Simulation summary

## Ru (P63/mmc), adsorbed atomic P on the (0001) surface, unreconstructed, with the A step (close-packed, with a square microfacet), on the vicinal (01-19) surface with terraces 10.5 Å wide on average, between A and B steps in turn, one P per 8.1 Å of step, with P at the step, in an fcc hollow, bonded to 1 Ru of the step's edge and 2 Ru of the terrace
PBEsol results
remark: not checked against measurements; on a coarse k-mesh; may be a saddle
site energy referenced to the most favourable position at the step: 1.25 eV